DFT results

trigonal PtPd2 in P-3m1, Co at the Pt position, 1 out of 9 by PBEsol (remark: doubtful) → DOS within ~0.4 eV of EF 1.497 states/eV per atom, spin polarization around the Fermi energy -11.88 %
tetragonal LiCoAs in P4/nmm by WC (remark: doubtful) → DOS within ~0.4 eV of EF 0.619 states/eV per atom
monoclinic MgCu5S6 in Cm by RPBE → DOS within ~0.4 eV of EF 0.760 states/eV per atom
cubic KPb2 in Fd-3m by vdW-DF-cx (remark: doubtful: the k-mesh, or the interpolation on it, may be too coarse) → DOS within ~0.4 eV of EF 0.394 states/eV per atom
hexagonal Al3V3N8 in P-6, C at the N position (next to 3 V), C doping level: 12.5% by PBEsol (remark: doubtful: the average over energy may be far from the value at the Fermi level itself, and can even change the other way) → DOS within ~0.4 eV of EF 0.162 states/eV per atom
Mo in Im-3m by PBE → DOS within ~0.4 eV of EF 0.664 states/eV per atom
cubic Na3AgIn2 in Fd-3m by LAK (remark: doubtful: the average over energy may be far from the value at the Fermi level itself, and can even change the other way) → DOS within ~0.4 eV of EF 0.333 states/eV per atom
trigonal NbMoS3Se in P3m1 by rev-vdW-DF2 → DOS within ~0.4 eV of EF 0.382 states/eV per atom
orthorhombic BaZn2 in Imma, K at the Ba position, 1 out of 8 by PBE → DOS within ~0.4 eV of EF 0.664 states/eV per atom
orthorhombic Rh2CdPb2Ge in Fmm2 by SCAN → DOS within ~0.4 eV of EF 0.499 states/eV per atom
trigonal HfNb2Zr3C3N3 in P31m by r2SCAN → DOS within ~0.4 eV of EF 0.222 states/eV per atom
hexagonal W2AlN in P6_3/mmc, neutral vacancy on the W sublattice, 32 atoms per supercell by r2SCAN → DOS within ~0.4 eV of EF 0.511 states/eV per atom
rhombohedral ordered In0.5Ga0.5P0.5Sb0.5 in R3m, Ti at the Ga position, 1 out of 7 by PBE → DOS within ~0.4 eV of EF 0.298 states/eV per atom
monoclinic NbWSe3S in Cm by GFN1-xTB (tight binding) → DOS within ~0.4 eV of EF 0.549 states/eV per atom, Γ-point frequency of the computational cell's topmost phonon branch 369.9 cm^-1, E_mix (ref. NbWS4 and NbWSe4, both Pm) -22.66 meV atom⁻¹
rhombohedral ScSbSeTe2 in R3m by PBE+D3(BJ) (remark: doubtful) → DOS within ~0.4 eV of EF 0.061 states/eV per atom
monoclinic TiNb2Al9 in C2/m, neutral interstitial C atom, 36 atoms per supercell by AM05 → DOS within ~0.4 eV of EF 0.232 states/eV per atom